According to SevenNet-0 (machine-learned potential), Ti4Ru2CN (space group P-3m1) has a bulk modulus K of 253 GPa.

At the PET-OMat-S (machine-learned potential) level, cubic SnCoFeMn (space group No. 216) shows a bulk modulus K of 162 GPa.